Calculated properties

When GaN (P63mc) with Sn on 6.25% of the Ga sites (2.7×10²¹ cm⁻³) (periodic array of neutral dopants, at the undoped r2SCAN lattice, no spin-orbit coupling) is calculated with HSE06 on r2SCAN geometries (remark: not checked against measurements), the no. of mobile electrons per dopant atom is 1 and the calculated bandgap of the undoped material is 3.199 eV.

We ran r2SCAN on bulk SiGe (F-43m) in which 1.56% of the silicon sites are occupied by bismuth (impurity density 3.7×10²⁰ cm⁻³) (neutral dopants arranged periodically in an ordered alloy, fixed undoped r2SCAN cell, without spin-orbit interaction) (remark: not checked against measurements) and found that its no. of mobile electrons per dopant atom is 1.